DFT results

With r²SCAN+rVV10, we obtain for the cubic TiN(100)/tetragonal K2PdCl4(001) interface a shortest distance across of 2.32 Å and an interface dipole of -0.0773 eV.
Calculations on a Cr/BeTe(001) stack with r²SCAN with HSE06 band edges (remark: this method failed a lab check: a barrier's change between two contacts on one III–V crystal; this method failed a lab check: a barrier's change between two nitrides or other such compounds on Si or Ge) yield an electron barrier of 2.32 eV and a hole barrier of 0.0872 eV.